free-standing (001) slab of polar orthorhombic (Pca21) ZrO2 with 6 cation layers, polar c axis, 1 HCl adsorbed on each surface per 27 Å² cell, surfaces labeled by the as-cut polarization / HSE06 on r2SCAN+rVV10 geometries (remark: not checked against measurements; the film left that phase as it relaxed, and what it became depends on the search) / surface excess energy per unit area relative to the parent crystal and gaseous HCl at 0 K, averaged over both sides 0.213 J/m^2 / ΔE vs. bulk m-phase (P21/c) and free HCl at 0 K 121.7 meV per cation
unsupported (100) nanosheet comprising 6 cationic layers of c-HfO2 (Fm-3m), each surface carrying 1 added H2O per 25 Å² / PBEsol on r2SCAN+rVV10 geometries (remark: not checked against measurements; the film left that phase as it relaxed, and what it became depends on the search) / surface excess energy per unit area relative to the parent crystal and gaseous H2O at 0 K, averaged over both sides -0.117 J/m^2 / ΔE vs. bulk m-phase (P21/c) and free H2O at 0 K 172.5 meV per cation
isolated GaN(0001) slab of 6 cation planes built from the P6_3mc wurtzite phase, 2×2 slab, Cl⁻ on the positive side and H⁺ on the negative side, each at a coverage of 1 per 35 Å² / r2SCAN on r2SCAN+rVV10 geometries (remark: not checked against measurements; unsure, as the film's gap is nearly or fully closed in r2SCAN+rVV10; without spin, though a triplet is lower in r2SCAN+rVV10; includes the effect of the field from its faces' net charge; it may have no barrier to the lower form; only metastable) / surface excess energy per unit area relative to the parent crystal and gaseous HCl at 0 K, averaged over both sides 1.985 J/m^2 / E − E(bulk P63mc wurtzite + free HCl) at 0 K 362.8 meV per cation / E(products) − E(reactants) per pair of charges put on the faces when the bare slab takes up HCl -5.750 eV